Calculated properties

formula; symmetry; functional; remark; result
FeCoPt₅Ni₃; Cm, No. 8; DFT-PBEsol; -; "average distance from Co to its 12 nearest neighbors 2.633 Å; average distance from Fe to its 12 nearest neighbors 2.642 Å"
FeCoPd₄Ni₁₀; C2/m, No. 12; DFT (r2SCAN); -; "average distance from Co to its 12 nearest neighbors 2.470 Å; average distance from Fe to its 12 nearest neighbors 2.477 Å"
MnCo₃Ru₂; Amm2, No. 38; DFT-PBEsol; -; average distance from Co to its 12 nearest neighbors 2.509 Å
Co2Pd2Ni5; C2/m; DFT (r2SCAN); -; average distance from Co to its 12 nearest neighbors 2.528 Å
Co3RhNi4Cu6; Pm; DFT-PBEsol; -; "average distance from Co to its 12 nearest neighbors 2.493 Å; average distance from Rh to its 12 nearest neighbors 2.523 Å"
FeCoPt₂Ni₃; P2/m, No. 10; DFT-PBEsol; -; "average distance from Co to its 12 nearest neighbors 2.581 Å; average distance from Fe to its 12 nearest neighbors 2.581 Å"
TaMoRuCo2Rh3; Pm; DFT (r2SCAN); -; "average distance from Co to its 12 nearest neighbors 2.659 Å; average distance from Rh to its 12 nearest neighbors 2.666 Å"
Pt5PdCo6; Immm; DFT (r2SCAN); -; average distance from Co to its 12 nearest neighbors 2.661 Å
Mn₃Fe₆CoNi₅; Cm, No. 8; DFT-PBEsol; doubtful; "average distance from Co to its 12 nearest neighbors 2.449 Å; average distance from Ni to its 12 nearest neighbors 2.452 Å"
TiCoRh; P2/c, No. 13; DFT-PBEsol; -; average distance from Co to its 12 nearest neighbors 2.585 Å
RuCo3Ni3Zn; Fmm2; DFT-PBEsol; -; average distance from Co to its 12 nearest neighbors 2.492 Å
Co3Pt2Cu7; P2/m; DFT (r2SCAN); -; "average distance from Co to its 12 nearest neighbors 2.582 Å; average distance from Pt to its 12 nearest neighbors 2.602 Å"
CoRhNi₂Cu₃; P2₁/m, No. 11; DFT-PBEsol; -; "average distance from Co to its 12 nearest neighbors 2.525 Å; average distance from Rh to its 12 nearest neighbors 2.534 Å"
CoIr5Cu2Al6; Pm; DFT-PBEsol; -; "average distance from Co to its 12 nearest neighbors 2.662 Å; average distance from Ir to its 12 nearest neighbors 2.679 Å"